Computed values

Q: What does r2SCAN+rVV10 give for Ba3P4 (Fdd2)?
A: The ΔE_f is -1.19 eV atom⁻¹.

Q: What does r2SCAN meta-GGA give for CsZnP (P63/mmc)?
A: The ΔE_f is -0.54 eV atom⁻¹.

Task: estimate the HSE06 hybrid DFT result for trigonal O15Sr5Ta4 (P-3m1).
Answer: ΔE_f -3.12 eV atom⁻¹

Q: What does r2SCAN+rVV10 give for tetragonal LiTe4Y3 (I4/mmm)?
A: The ΔE_f is -1.55 eV atom⁻¹.